First-principles data

adsorbate-free RuAl(110), ordered monolayer of the carboxylic acid C12H24O2 (R-COOH → RCOO* + ½ H2, R = undecyl), 3.99 molecules per nm², 1 per cell by BEEF-vdW on rev-vdW-DF2 geometries (remark: not checked against measurements; r2SCAN+rVV10's magnetism here may be an artefact) -> average reaction energy per adsorbate (uncoated surface and gas as reference, negative = favourable) -1.80 eV, bare-substrate work function 4.90 eV
aqueous cleavage of the Si-B bond of SiF3-BH3⁻ (a cluster model of boron-doped silicon) by F⁻, 3 further explicit waters, etchant at 1 mol/L, associative path by LC-ωPBE-D3(BJ)/SMD//B3LYP-D4 (remark: this method missed its lab check; continuum solvation is poor at so high a charge) -> Gibbs free energy of the product complex relative to the separated reactants at 25 °C -54.3 kJ mol⁻¹
[Ti(NH<sub>2</sub>OH)(H<sub>2</sub>O)<sub>5</sub>]3+ (solvent: water), octahedral, doublet, ligand bound by 1 O on N, protonated at amine N; ligand, in any protonation state: hydroxylamine by B3LYP-D4/C-PCM with no outer waters -> O-H bond distance (most positive H) 0.972 angstrom, zero-point energy correction 440.1 kJ mol⁻¹, titanium coordination number (CN) 6
(101) surface of α-cristobalite SiO<sub>2</sub> with 4.9 Q³ silanols/nm², band of the torsion of OH bonded to Si (one mode per cell) at the reacting site before the step O-HfBr3* + H2S → O-HfBr2(SH)* + HBr (earlier: HfBr4 binds at O-H and loses Br as HBr), 1.6 nm² cell by GGA-PBEsol (remark: not checked against measurements) -> infrared intensity per cell for polarization perpendicular to the surface 1.8 km/mol
hydroxylated m-HfO<sub>2</sub>(-111) (2.3 terminal + 2.3 bridging OH nm⁻²) after 4.6 nm⁻² OH → F exchanges, one impact of a neutral 50 eV Ar atom, incident along the normal, aimed at a point 0.1 Å from the highest Hf atom, on a line that passes 1.88 Å from F 0.6 Å above the top and 0.10 Å from Hf 0.4 Å below the top, slab at 0 K, at the moment of the greatest force on the projectile by PBEsol on r²SCAN geometries (remark: not checked against measurements; the pseudopotentials make the closest collision's repulsion too high; one trajectory, not a mean) -> potential energy change ΔE<sub>pot</sub> from the resting slab and far-off projectile 40.45 eV
wurtzite GaN in P63mc, Zn on Ga's site next to a vacancy of N, charge 0, atom: N with 3 Ga at 1.91 to 1.94 Å and 1 Zn at 1.97 Å, 2.0 Å from the defect by r2SCAN meta-GGA (remark: the vacancy's electrons may be shared out unevenly) -> ground-state partial charge on nitrogen from Bader analysis -1.59 e, defect-induced change in the Bader charge on nitrogen 0.02 e
interstitial Au in amorphous InGaZnO<sub>4</sub>, charge +2, Fermi level at mid-gap, mean over cells' lowest sites by HSE06 on r²SCAN geometries (remark: not checked against measurements; a learned potential made the glass; charge or spin leaves the guest in some cells; an electronic state is unsure) -> E<sub>sol</sub> (ref. free Au atom) -1.82 eV
bare 2×1-reconstructed diamond(100), dimers symmetric, following chlorine adsorption to 11.9 × 10¹⁴ cm⁻², removal of one surface atom as CCl4(g), 1.01 nm² cell by HSE06//r²SCAN+rVV10 (remark: not checked against measurements; an upper bound; r2SCAN+rVV10's magnetism here may be an artefact) -> removal energy at the easiest site found, with any ligands taken from the surface 2.15 eV
ferroelectric lithium metatantalate, Au on the Ta site (Au<sub>Ta</sub>) by DD-RSH-CAM -> r<sub>min</sub>(Au–O), charge state q = -2 1.97 angstrom, distance of the Au atom from the lattice site, charge -2 0.07 angstrom, r<sub>min</sub>(Au–O), charge state q = -3 2.11 angstrom, distance of the Au atom from the lattice site, charge -3 0.02 angstrom, r<sub>min</sub>(Au–O), charge state q = -4 2.01 angstrom, distance of the Au atom from the lattice site, charge -4 0.96 angstrom
Al<sub>7</sub>BN<sub>8</sub> in Cm, P on the N site (P<sub>N</sub>), an ordered alloy, on the 2a site with 1 B + 3 Al neighbours at a mean 1.83 Å, with the pure elements as reservoirs by HSE06 hybrid DFT (remark: not checked against measurements) -> formation energy with the Fermi level at midgap 3.83 eV, favored charge state for the Fermi level at the gap center 0.00 e, E<sub>f</sub>(q = +4, E<sub>F</sub> = E<sub>VBM</sub>) -0.90 eV, E<sub>f</sub>(q = +2, E<sub>F</sub> = E<sub>VBM</sub>) 1.25 eV, E<sub>f</sub>(q = 0, E<sub>F</sub> = E<sub>VBM</sub>) 3.83 eV
fragmentation of adsorbed MoO<sub>2</sub>Br<sub>2</sub> into adsorbed MoO<sub>2</sub>Br and one bromine adatom on the Si-terminated (112) face of tetragonal MoSi<sub>2</sub> with silicon predeposited at an areal density of 16.9 atoms/nm², 1.24 nm² cell by harmonic transition-state theory on r²SCAN+rVV10//rev-vdW-DF2 (remark: the same calculation in rev-vdW-DF2 missed its lab check on clean surfaces' barriers; the layer has a lower arrangement that the search missed; the surface itself rearranges; counts from the reactant's rearranged layer; the top may be too high, as its layer is in a higher form than the reactant's; may be too fast, as any rise to the separated fragments isn't counted) -> log10 of the reaction probability per incident gas molecule at 300 °C 0.0
gaseous Ta(NtBu)(NEtMe), name: (tert-butylimido)(ethylmethylamido)tantalum by G0W0@ωB97X-D3(BJ)//ωB97X-D3(BJ) (remark: not checked against measurements) -> binding energy of occupied level 19 counted down from the HOMO, degenerate levels counted once 22.1 eV, binding energy of occupied level 20 counted down from the HOMO, degenerate levels counted once 22.4 eV, binding energy of occupied level 21 counted down from the HOMO, degenerate levels counted once 24.2 eV, binding energy of occupied level 22 counted down from the HOMO, degenerate levels counted once 26.3 eV, binding energy of occupied level 23 counted down from the HOMO, degenerate levels counted once 27.7 eV